At the r2SCAN+D4 level, As2Te3 (space group P63) shows a net magnetic moment μ of 0.00 Bohr magnetons per atom. At the r2SCAN level, BaMnSc2S5 (space group Cmcm) shows a net magnetic moment μ of 0.00 Bohr magnetons per atom. At the r2SCAN+rVV10 level, AuTaWTe5 (space group P63mc) shows a net magnetic moment μ of 0.00 Bohr magnetons per atom. At the r2SCAN level, NiPd2Cu2Au (space group P4/mmm) shows a net magnetic moment μ of 0.23 Bohr magnetons per atom. At the r2SCAN level, Al2TaO5 (space group P3) shows a net magnetic moment μ of 0.00 Bohr magnetons per atom. At the r2SCAN level, Ba2Sr2BeO5 (space group P21/m) shows a net magnetic moment μ of 0.00 Bohr magnetons per atom. At the r2SCAN+rVV10 level, Zn3Sn3P4 (space group P-4m2) shows a net magnetic moment μ of 0.00 Bohr magnetons per atom. According to r2SCAN+rVV10, Ti5As2 (space group P21/m) has a net magnetic moment μ of 0.00 Bohr magnetons per atom. At the r2SCAN level, Ba3V2O7 (space group I4/mmm) (remark: the magnetic order is undecided) shows a net magnetic moment μ of 0.17 Bohr magnetons per atom. At the r2SCAN+rVV10 level, La2CoSb3 (space group P4mm) shows a net magnetic moment μ of 0.00 Bohr magnetons per atom. According to r2SCAN, FePd2 (space group I4/mmm) has a net magnetic moment μ of 1.34 Bohr magnetons per atom. Experiment gives Co2FeAl (Heusler, Fm-3m) a saturation moment per atom of 1.24 μB. According to r2SCAN, Co2FeAl (space group P4/mmm) has a net magnetic moment μ of 1.29 Bohr magnetons per atom. At the r2SCAN+rVV10 level, NbCuSiSb (space group Cmcm) shows a net magnetic moment μ of 0.00 Bohr magnetons per atom. At the r2SCAN level, SrCrCoPdP3 (space group P4mm) shows a net magnetic moment μ of 0.00 Bohr magnetons per atom. According to r2SCAN, Mn5FeGe2 (space group P-4m2) has a net magnetic moment μ of 0.43 Bohr magnetons per atom. At the r2SCAN level, Cd3Cr9TeS15 (space group Pm) shows a net magnetic moment μ of 1.00 Bohr magnetons per atom. At the r2SCAN0 level, NaLi2Ti3H3F18 (space group P1) shows a net magnetic moment μ of 0.00 Bohr magnetons per atom. At the r2SCAN+rVV10 level, CuCF6 (space group P21) shows a net magnetic moment μ of 0.00 Bohr magnetons per atom. According to r2SCAN+U, AgMg2NiFe2O4(BO3)2 (space group Pbam) has a net magnetic moment μ of 0.00 Bohr magnetons per atom. According to r2SCAN, Nb4Mn6CoSi (space group P-3m1) has a net magnetic moment μ of 0.00 Bohr magnetons per atom. According to r2SCAN, CoRu3 (space group P63/mmc) has a net magnetic moment μ of 0.00 Bohr magnetons per atom. At the r2SCAN+U level, NdCuO3 (space group R-3c) (remark: 4f moments left out) shows a net magnetic moment μ of 0.00 Bohr magnetons per atom. According to r2SCAN+rVV10, Cu5InTe4 (space group Pm) has a net magnetic moment μ of 0.00 Bohr magnetons per atom. At the PBEsol level, Mn9FeZnAl4B10 (space group Amm2) shows a net magnetic moment μ of 0.00 Bohr magnetons per atom.